crystal, system, method, electron work function [eV]
SrScSn intermetallic, "(100)-oriented film, around 7 Å in thickness, indices relative to the ordered structure's axes, outermost Sc exchanged for Mn", r²SCAN, 3.10